Simulation summary

Task: estimate the RPBE on rescaled r2SCAN geometries result for a free-standing 0.83 nm diameter [100] nanowire of Nb3Al (No. 223) (16-atom Al4Nb12 repeat unit).
Answer: electronic density of states at the Fermi energy, N(E_F) 0.825 states/(eV atom)

Q: What does PBEsol + non-self-consistent spin-orbit coupling on rescaled r2SCAN geometries give for a free-standing 0.78 nm thick (10-10) film of TaSi2 (No. 180) (11 atomic planes, both surfaces truncated at the Si plane 0.66 Å above the next Si plane)?
A: The electronic density of states at the Fermi energy, N(E_F) is 0.429 states/(eV atom).